Computed values

clean Mo(110), reaction C2F3O* → CF3* + CO* at a full inhibitor layer of CF3COOH (bound by CF3COOH → C2OF3* + O* + ½ H2; 3.9 per nm²), 1.54 nm² periodic slab model by optB88-vdW//r2SCAN+rVV10 (remark: r2SCAN+rVV10 missed its lab check on layers' densities and losses; the products may lie far above their lowest places) → energy change of reaction, with the products still adsorbed 1.33 eV
the reaction Rh(CH2CHCH2)3* + O* → Rh(CH2CHCH2)2* + CH2CHCH2O* on Rh(111) by RPBE//rev-vdW-DF2 (remark: this method puts whole depositions too far uphill) → ΔE of reaction with adsorbates at infinite separation -0.92 eV
reaction RhF* + H* → Rh* + HF* on Si-terminated MnP-type RhSi(011) (axes b < a < c) by RPBE//rev-vdW-DF2 (remark: this method puts whole depositions too far uphill; a bond is so stretched that an adsorbate may be little more than its pieces) → ΔE of reaction with adsorbates at infinite separation 0.84 eV
Nb(110) with a terrace F coverage of 3.3 nm⁻², etch step *NbF3 + *F → NbF4(g) (the Nb is an adatom, and takes F from the terrace), in-plane supercell area: 1.23 nm2 by r2SCAN+rVV10 (remark: not checked against measurements; the initial surface has a lower form) → reaction energy to the adsorbed product in its lowest form found -0.06 eV
TiN(111), with a full layer of O in the places of the next N, and H on one O in three, carrying the product of Mo(CO)6 → Mo(CO)5* + CO, reaction Mo(CO)5* + H2 → Mo(CO)5(H2) (which leaves the surface), 0.93 nm² periodic slab model by rev-vdW-DF2//r2SCAN+rVV10 (remark: not checked against measurements; a structure isn't fully relaxed; the precursor's own reaction is doubtful) → reaction energy including product desorption, relative to the separated reactants 0.61 eV, desorption energy E_des of the gas-phase product 0.53 eV
clean (10-10) face of GaN, reaction SiH2Cl2(g) → SiH2Cl* + Cl* (dissociative adsorption; SiH2Cl goes to the N atom and Cl to the Ga atom) at two bonded surface atoms (bare Ga and bare N), 1.32 nm² simulation cell by HSE06-D3(BJ)//r2SCAN+rVV10 (remark: not checked against measurements) → reaction energy from separated reactants to product -3.22 eV
SiH3SiH2SiH2_ads → SiH2SiH2_ads + SiH3_ads step on the Ru/Si-terminated surface of CsCl-type RuSi(110) by r2SCAN+rVV10//rev-vdW-DF2 (remark: not checked against measurements; an adsorbate has partly split; a bond is so stretched that an adsorbate may be little more than its pieces) → ΔE of reaction with adsorbates at infinite separation 0.12 eV
methylated amorphous SiO2 (a model of SiOCH), with 2.8 Si-CH3 and 1.4 OH per nm², carrying the product of O-H* + Ru(EtCp)2 → O-Ru(EtCp)* + EtCpH, reaction Ru(EtCp)* + H2 → RuH* + EtCpH, 1.45 nm² periodic slab model by HSE06-D3(BJ)//r2SCAN+rVV10 (remark: not checked against measurements; one patch of a glass that a learned potential made; the precursor's own reaction is doubtful; the slab may have a lower form) → reaction energy from the separated reactants to the adsorbed products 1.28 eV, reaction energy including product desorption, relative to the separated reactants 3.05 eV, E(separated products) − E(separated reactants), with the surface annealed 2.93 eV, desorption energy E_des of the gas-phase product 1.77 eV